Simulation summary

formula & symmetry & functional & remark & mixing energy relative to Pt$_{3}$Ag$_{5}$ and Ni$_{3}$Ag$_{5}$ in the Cmmm structure [meV atom⁻¹] \\
\hline
NiPt$_{2}$Ag$_{5}$ & Cmmm & DFT (LDA) & doubtful: it includes the strain energy of another functional's geometry & -15.14 \\